Compound; Space group; experiment; Method; E_f [eV/atom]
TeO3; Pnma; TeO3 (R-3c): formation enthalpy -348 kJ/mol (298 K); DFT (r2SCAN); -0.95